Calculated properties

| compound | space group | functional | result |
|---|---|---|---|
| BaTaV2O8 | P1 | r2SCAN+U | elastic constant (C24) 13.6 GPa; elastic constant (C25) 3.6 GPa; elastic constant (C26) -6.0 GPa; elastic constant (C34) 2.5 GPa; elastic constant (C35) 1.3 GPa; elastic constant (C36) -1.6 GPa |
| CaZnFe(AsO4)2(O2) | P-1 | r2SCAN+U | elastic constant (C11) 157 GPa; elastic constant (C12) 52.5 GPa; elastic constant (C13) 49.7 GPa; elastic constant (C22) 154 GPa; elastic constant (C23) 47.3 GPa; elastic constant (C33) 72.6 GPa |